Simulation summary

- ScF₃(100) (5-fold-coordinated site), ligand transfer F* + HBr → Br* + HF, which hands Br to a top Sc atom (originally bonded to 5 F), surface unit cell of 1.62 nm²: r²SCAN+rVV10 (remark: the saddle covers only a later part of the step; the saddle may be that of another motion) interatomic Br-Sc distance in the activated complex (bond made by the reaction) 2.68 Å, interatomic H-F distance in the activated complex (bond made by the reaction) 0.93 Å, hydrogen-bromine distance in the transition-state geometry, for the bond that breaks 3.52 Å, ν_imag of the transition state (lower bound) 193 1/cm